threefold F in HfO2, 4 nm on 1.6 nm of SiO2 with a dipole of +0.2 V
functional: DFT-PBEsol
equivalent oxide thickness (EOT): 2.50 nm